crystal, space group, case, method, result
Sn2Hg6Se5Te3, Pm, -, rVV10, ⟨d⟩ from the Hg site to its 3 NNs 2.964 angstrom
monoclinic HfZr2GeO8, Cm, on the lattice of Zr2TiGeO8, GGA-PBEsol, CBM effective mass 0.96 m_e